First-principles data

* amorphous-phase Ga₂O₃, O atom (of a hydroxyl; neighbours Ga at 1.84 Å (which has 4 O), Ga at 1.87 Å (5 O); H at 1.006 Å; 1.01 Å from the defect) at interstitial H (charge +1; as a hydroxyl; nearest metals Ga at 2.3 Å, Ga at 2.4 Å, Ga at 2.4 Å, Ga at 2.8 Å and Ga at 3.0 Å): LAK with a full core hole on r2SCAN geometries (remark: such values missed their lab check; a learned potential made the glass) chemical shift of the O K absorption edge onset vs. the same atom with the defect absent 2.48 eV, O K-edge XANES centroid shift (same atom, with defect minus without) 1.32 eV
* the reaction WO2(CH3)Cl* → WO2Cl* + CH3* on W(110): rev-vdW-DF2 (remark: this method puts whole depositions too far uphill) reaction energy with each species adsorbed separately -0.48 eV